First-principles data

HfZrO4 (space group Pc), N on O's site next to W on Hf's site, polar orthorhombic phase, Hf and Zr in alternate (001) planes, charge 0, at a 3-fold site of O, C1 symmetry, local vibrational mode: the only one, mainly a stretch of W-N by r2SCAN → kinetic energy distribution (KED) fraction for the N atom in the defect 0.87, kinetic energy distribution (KED) fraction for one tungsten atom 1.78 Å from the defect's nitrogen 0.04
germanium (Ge), Si_Ge–B_Ge pair, at the measured lattice, charge -1, C3v symmetry, local vibrational mode: the 4th highest of 4 by r2SCAN → kinetic energy fraction of the mode localized on the 2nd largest contributor of the 3 Ge neighbors at 2.17 Å from the defect B 0.03, fraction of the mode's kinetic energy on a Ge atom 2.17 Å from the defect's B atom (3rd largest fraction among 3 such atoms) 0.03, vibration angle of the defect's Si atom from a ⟨111⟩ direction 0 deg
zinc-blende GaAs (space group F-43m), Si on Ga's site next to a vacancy of Ga, charge 0, Cs symmetry, local vibrational mode: the 3rd highest of 3 by r2SCAN (remark: the ground state's spin is unsure) → kinetic energy distribution (KED) fraction for the Si atom in the defect 0.81, fraction of the mode's kinetic energy on an As atom 2.41 Å from the defect's Si (largest fraction among 3 such atoms) 0.06, fraction of the mode's kinetic energy on an As atom 2.41 Å from the defect's Si (2nd largest fraction among 3 such atoms) 0.05, KE(As)/KE(mode) for As at 2.41 Å from defect Si (3rd highest ratio of 3 such atoms) 0.05, vibration angle of the defect's Si atom from a ⟨100⟩ direction 7 deg
4H-silicon carbide (space group No. 186), Si_C–Mg_Si pair, 4H polytype, charge +3, Cs symmetry, local vibrational mode: the highest of 4, mainly a stretch of C-Si, in a phonon gap by r2SCAN → kinetic energy distribution (KED) fraction for one carbon atom 1.97 Å from the defect's silicon 0.47, kinetic energy distribution (KED) fraction for the Si atom in the defect 0.10, kinetic energy distribution (KED) fraction for one carbon atom 1.88 Å from the defect's silicon 0.04, squared amplitude of the mode's normalized mass-weighted eigenvector on one Si atom 2.49 Å from the defect's Si 0.03, kinetic energy distribution (KED) fraction for one magnesium atom 2.38 Å from the defect's silicon 0.03